DFT results

| compound | case | theory | remark | energy of the heaped or upright form less the flat-lying form [eV] |
|---|---|---|---|---|
| 5-atom Al cluster on TiN(111) terminated by a complete O layer at the positions of the next N layer | adsorbed without reacting with the surface | r2SCAN+rVV10 | this method missed its lab check; a larger cell may hold a lower, longer shape; an idealized termination; the flat form isn't level | -0.32 |